Simulation summary

chalcopyrite CuGaSe₂ (I4̄2d), Au_Cu defect, 1 in every 10 substituted
functional: DFT (r2SCAN)
ΔE_sub: 0.8 eV

hexagonal Ca₂NI (P6₃/mmc), La_Ca defect, 1 in every 16 substituted
functional: PET-OMat-S (machine-learned potential)
ΔE_sub: -0.3 eV